First-principles data

Calculations on Sc2Ir3Pb2 intermetallic (R3m, #160) with MACE-MPA-0 (machine-learned potential) yield a formation energy of -0.4 eV/atom.
Calculations on Cr2Ru5Rh5 intermetallic (P4mm, #99) (ordered, space group P4mm, 62% unlike pairs) with MS2 (remark: doubtful: it includes the strain energy of another functional's geometry) yield a formation energy of 0.1 eV/atom.